Compound; Space group; System; Functional; Remark; Result
Hf2ZrSnO8; #160; -; r2SCAN; doubtful; electron effective mass 1.52 m0
AgGa; #166; -; MACE-MPA-0 (machine-learned potential); -; heat of formation 0.0 eV per atom
Cd2PCl; -; sheet, +0.8% uniaxial strain in its plane, at right angles to a shortest lattice vector; PET-MAD-S 1.6+D3(BJ) (machine-learned potential); -; "ΔE vs. the undeformed cell 0.185 meV per atom; σ2D (uniaxial, tensile positive) 0.225 N/m"
TiTaCN; #160; -; r2SCAN; -; cell volume per atom 10 Å³/atom
HfZrSe4; #11; -3% uniaxial strain along [100], other dimensions held; PBEsol; -; theoretical direct band gap 0.687 eV
MgIn2GeO6; #187; -; LDA; doubtful: the gap is so narrow that the bands may be crossed or inverted; theoretical energy band gap 0.1 eV
thiogallate-type cadmium aluminum sulfide; -; +2% biaxial strain in the (110) plane; PET-MAD-S 1.6+D3(BJ) (machine-learned potential); -; "ΔE vs. the undeformed cell 4.965 meV per atom; half-trace of the in-plane stress tensor (compression negative) 1.765 GPa"
Nb3Te4; #176; -; r2SCAN; -; D(E) averaged from about 0.4 eV below to about 0.4 eV above EF 0.383 states/eV per atom